DFT results

According to DFT-PBEsol, Hf3TiRh2 (P4mm) (-2.25% biaxial strain in the (001) plane, other dimensions held) (remark: without LO-TO splitting) has an ω_max(Γ) of 285 cm^-1. At the r2SCAN+SOC level, Ir4RhAl5 (P4/m) shows a cell volume per atom of 13.4 Å³ per atom. At the hybrid DFT (HSE06) level, CGe5Si2 (Pmm2) shows an electronic density of states near the Fermi level (within about 0.2 eV) of 0.023 states/eV per atom. At the HSE12s level, Re2FeSn3 (Cmmm) (on the lattice of Mn2FeSn3) shows a calculated energy gap of 0.00 eV. According to DFT-PBEsol, ordered Si₀.₅Ge₀.₅O₂ (P2/c, no. 13) has a lowest zone-center optical phonon frequency (negative if imaginary) of 204.2 cm^-1, a directionally averaged lattice thermal conductivity κL at 300 K of 27.86 W/(m K) and an average lattice thermal conductivity of the isotopically pure crystal at 300 K of 28.87 W/(m K). According to TASK, Fe₆Ga₃Al₂V intermetallic (Immm, no. 71) (remark: doubtful) has a net magnetization of 0.98 μB/atom. At the hybrid DFT (HSE06) level, calcium cadmium oxide (CaCd₃O₄) (Pmmm, no. 47) shows a cell volume per atom of 13.2 Å³ per atom. According to DFT-PBEsol, double perovskite Ba₂ScNbO₆ (Fm3̄m, no. 225) (at 4 GPa) has a cell volume per atom of 13.4 Å³ per atom. According to rMS-RPBEl, VNb2CN2 (Amm2) (on the lattice of TaNb2CN2) has a calculated energy gap of 0.00 eV. According to DFT (r2SCAN), InGa₃P₂Sb₂ (Pm, no. 6) (-1.5% [100] uniaxial strain) has a unit-cell parameter a of 6.705 angstrom, a cell length b of 4.143 angstrom, a c of 7.308 angstrom, a density of 5.149 g/cc, an average nearest-neighbour interatomic distance of 2.468 angstrom and a shortest P–neighbor distance in the first coordination shell of 2.387 angstrom. According to BEEF-vdW, TiAsSe (C2/m, no. 12) has a cell volume per atom of 18.4 Å³ per atom. At the DFT-PBEsol level, V₇W intermetallic (I4/mmm, no. 139) shows an incompressibility of 211 GPa.